DFT results

With LAK on r2SCAN geometries, we obtain for an O atom (bonded to 2 Ga and 1 Zn at 1.83 to 1.99 Å) (the lower in coupling of 2 such) in reduced-density amorphous InGaZnO₄ (ρ = 4.75 g cm⁻³) (defect-free, quenched sample 1) (remark: such values missed their lab check; a learned potential made the glass) a C_Q(¹⁷O) of 4.44 MHz.